DFT results

compound & space group & system & measured & theory & result \\
\hline
KNbO3 & P4mm & - & - & MACE-MPA-0 (machine-learned potential) & energy difference ΔE with respect to the Pm$\bar{3}$m phase -10.94 meV atom⁻¹ \\
Cs4SnGeBr12 & R-3m & +1.12% shear strain between [1-100] and [0001] & - & SevenNet-0 (machine-learned potential) & strain energy 0.034 meV atom⁻¹; τ 0.025 GPa \\
Ti$_{3}$P$_{2}$S$_{3}$ & P$\bar{6}$2m & -1% biaxial strain parallel to (0001) & - & GGA-PBE & strain along the (0001) plane normal 0.611 % \\
B1 ZrN & - & - & formation enthalpy -88 kcal/mol (rock-salt, 298 K) & revTPSS & formation enthalpy -1.9 eV atom⁻¹ \\
AlIn$_{2}$ScO$_{6}$ & R3 & +2.4% biaxial strain parallel to (0001) & - & MACE-MPA-0+D3(BJ) (machine-learned potential) & strain energy 14.33 meV atom⁻¹; average in-plane normal stress (+ tensile, − compressive) 8.146 GPa \\
Al$_{5}$In$_{2}$BN$_{8}$ & P3m1 & P = 4.5 GPa & - & GGA-PBE & ΔV/V -2.434 % \\
Nb$_{5}$HfCN$_{5}$ & P3m1 & - & - & GGA-PBEsol & formation enthalpy -1.3 eV atom⁻¹ \\
Sn$_{11}$Ag$_{3}$Ni$_{4}$ & Amm2 & - & - & GGA-PBE & unit cell dimension a 8.618 Å; unit-cell parameter b 9.404 Å; length of lattice vector c 9.189 Å \\
Ti$_{3}$HfO$_{8}$ & C2/m & +1.2% biaxial strain parallel to (001) & - & GFN1-xTB (tight binding) & atomic volume 10 A^3/atom \\
AlPtMo$_{3}$Nb$_{3}$ & R3 & ε_[0001] = +1%, uniaxial & - & PET-OMAD-S (machine-learned potential) & atomic volume 16 A^3/atom \\
Li3Fe3SbO8 & C2/m & - & - & PBE+U & unit cell dimension a 10.45 Å; unit-cell parameter b 6.183 Å; length of lattice vector c 6.125 Å; lattice angle β of the conventional cell 125.6 ° \\
GeSi$_{3}$O$_{8}$ & C2/m & +1% (100) biaxial strain, out-of-plane dimension fixed & - & GGA-PBE & ⟨d$_{NN}$⟩ 1.800 Å; distance from oxygen to the closest atom in its first coordination shell 1.783 Å; longest center-to-vertex distance in the O coordination polyhedron 1.940 Å \\